First-principles data

FeCoPt3PdNi2 (Pmm2, No. 25) (1/1 superlattice) was studied in PBE, where its density equals 14.15 g/cm³, its mean distance to the nearest neighbour equals 2.618 Å, its lattice constant a equals 3.755 Å, its lattice constant b equals 3.825 Å, its lattice constant c equals 7.548 Å and its mean distance from Fe to its 12 nearest neighbours equals 2.642 Å.

Within SevenNet-l3i5 (machine-learned potential), ZnAlPS (R3m, No. 160) is found to have an energy of formation of -0.74 eV/atom.

Within PET-OMAD-S+D3(BJ) (machine-learned potential), a 2D form of gallium monoselenide (bilayer, 180° twist, Se on top of Ga) is found to have a binding energy of the two layers of 0.471 J/m².

MgSiS3 (Cc, No. 9) was studied in PET-OMAD-S+D3(BJ) (machine-learned potential), where its shear modulus (Hill average) equals 14.38 GPa, its Young's modulus (Hill average) equals 37.52 GPa, its highest zone-centre vibration of the computed cell equals 618.9 cm⁻¹, its Poisson's ratio (Hill average) equals 0.304, its longitudinal speed of sound in a polycrystal equals 4.645 km/s and its transverse speed of sound in a polycrystal equals 2.463 km/s.